| formula | space group | system | theory | remark | energy of substitution [eV] |
|---|---|---|---|---|---|
| Fe₄AlSi₃ | P4/mmm | indium at the aluminum position (In_Al), 1 out of 4 | r2SCAN+SOC | - | 3.20 |
| orthorhombic lanthanum indate | Pnma | rhodium at the indium position (Rh_In), 1 out of 8 | PET-MAD-S 1.6 (machine-learned potential) | - | 2.12 |
| ditantalum silicide | I4/mcm | iron at the silicon position (Fe_Si), 1 out of 8 | vdW-DF | doubtful: it includes the strain energy of another functional's geometry | 0.21 |
| Co5Ni2Ga | Amm2 | Cd substituting for Ga, 1 in 4 | r2SCAN+rVV10 | doubtful: it includes the strain energy of another functional's geometry | 1.90 |
| La2Pd5P2 | P4/mmm | S substituting for P, 1 in 8 | PBEsol | - | 0.45 |
| Be₂Hf | P6/mmm | scandium at the hafnium position (Sc_Hf), 1 out of 12 | PBEsol | - | 0.41 |
| half-Heusler TiPtGe | F-43m | iron at the titanium position (Fe_Ti), 1 out of 8 | r²SCAN | - | 2.81 |
| Pd2Ag7 | P-31m | Mg substituting for Ag (next to 10 Ag and 2 Pd), 1 in 21 | PBEsol | - | -0.81 |